Calculated properties

- otherwise clean Si(001)-2×1 at ε∥ = −3.0%, reaction H* + H* → H2(g) (recombinative desorption) at neighbouring atoms of two dimers in one row (Si-H and Si-H), A = 2.22 nm² per surface cell: RPBE//r²SCAN+rVV10 (remark: r2SCAN+rVV10 missed its lab check on barriers; a state with two lone dangling bonds may have a lower, spin-polarized form) barrier height 1.66 eV, reverse barrier from the adsorbed products 0.44 eV
- amorphous SiO₂ with a surface OH concentration of 4.1 × 10¹⁴ cm⁻², etch step (*O)2SiF2 + CHF3(g) → (*O)SiF3 + *OCHF2 (CHF3 breaking the Si-O back bond; once the site has reacted with 1 HF), central Si with r(Si–F) = 1.57, 1.58 Å and r(Si–O) = 1.60, 1.61 Å before reaction, scissile bond 1.61 Å, A_cell = 1.45 nm²: r²SCAN+rVV10 (remark: this method missed its lab check on barriers; one patch of a glass that a learned potential made; one site of one small amorphous model; the saddle may be that of another motion; the surface is metastable, as it has a lower form) activation energy from the adsorbed state 2.35 eV, saddle-point energy relative to the separated-reactant asymptote 1.94 eV, Ea (reverse) 2.36 eV, overall activation energy (maximum energy increase from any state to any subsequent state) 2.35 eV
- Si₀.₅Ge₀.₅(100) 2×1 with a single Cl bonded to each dimer atom, etch step (*Ge)(*Si)SiCl2 + Cl(g) → (*Si)SiCl3 + *Ge• (Cl• breaking the Si-Ge back bond, from the Si side; once the site has reacted with 1 Cl2), surface area of 1.22 nm² per cell: RPBE//r²SCAN+rVV10 (remark: r2SCAN+rVV10 missed its lab check on barriers; includes the strain of a crowded layer; its electronic state is in doubt; one random arrangement of the alloy; semilocal DFT tends to lower or remove radicals' barriers; the saddle covers only a later part of the step) barrier height measured from the initial state of the reaction path 0.00 eV, overall energy barrier (largest energy rise from any state to any later state) 0.00 eV